Simulation summary

compound  space group  case  functional  result
HfTa3PbB4  Immm  -  DFT (r2SCAN)  magnetization M 0.00 μB/atom
GaV5F24  P-1  -  r2SCAN+rVV10  mass density 3.57 g/cm^3; E_compound − E_competing phases 49 meV atom⁻¹; cohesive energy 4.65 eV atom⁻¹
Ca4La6IrPd39Al10  Pmm2  (001) surface  DFT (r2SCAN)  surface energy σ 1.29 J m-2
Sr3BeO4  R-3c  -  r2SCAN+rVV10  bulk modulus B0 98 GPa